Simulation summary

Mg₄RuIn₈Sn₃As₁₆ (space group #119) by r²SCAN+rVV10 → shear modulus 26 GPa, Young's modulus 68 GPa
alpha-SnSe by r²SCAN+rVV10 → shear modulus 20 GPa, Young's modulus 48 GPa [experimental value: shear modulus 16 GPa (α), Young's modulus 39 GPa (α)]
LiHf3N4 (space group Pm-3m) by DFT-r2SCAN → shear modulus 194 GPa, Young's modulus 464 GPa
PdCdSb (space group #216) by DFT-r2SCAN → shear modulus 24 GPa, Young's modulus 66 GPa
TiNiSi-type MnCoSi by DFT-r2SCAN → shear modulus 93 GPa, Young's modulus 236 GPa
YU₂O₇ (space group #166) by DFT-r2SCAN → shear modulus 62 GPa, Young's modulus 168 GPa
Zr₅Sb₃As (space group #193) by DFT-r2SCAN → shear modulus 57 GPa, Young's modulus 148 GPa
GdTa₃O₉ (space group #11) by DFT-r2SCAN → shear modulus 93 GPa, Young's modulus 230 GPa
SmZrPt₆ (space group #225) by DFT-r2SCAN → shear modulus 88 GPa, Young's modulus 232 GPa
Ni₃Rh₂ (space group #71) by DFT-r2SCAN → shear modulus 106 GPa, Young's modulus 275 GPa
Ti₆ON₅ (space group #12) by DFT-r2SCAN → shear modulus 176 GPa, Young's modulus 435 GPa
TbRhSb (space group #62) by r²SCAN+rVV10 → shear modulus 47 GPa, Young's modulus 126 GPa
Lu₇Y₈RuO₁₆(O₂)₈ (space group #8) by DFT-r2SCAN → shear modulus 68 GPa, Young's modulus 179 GPa
LiTi₃Te₆ (space group #162) by r²SCAN+rVV10 → shear modulus 23 GPa, Young's modulus 55 GPa
HfCrAl₆ (space group #123) by DFT-r2SCAN → shear modulus 90 GPa, Young's modulus 211 GPa
NaFeMo₂O₈ (space group #15) by r²SCAN+U → shear modulus 21 GPa, Young's modulus 54 GPa